Simulation summary

According to HSE06, Cs2Li2SeS (space group P21/m) has a volume of 32 Å³/atom. According to r²SCAN, triclinic F19 H20 Mg5 O21 Y1 Zn14 (space group P1) has a volume of 9 Å³/atom. At the r2SCAN+rVV10 level, trigonal H2 Mg7 Mo3 N12 O2 W3 (space group P3m1) shows a volume of 9 Å³/atom. At the r²SCAN level, Sr5In2Al3Sn (space group P-6m2) shows a volume of 30 Å³/atom.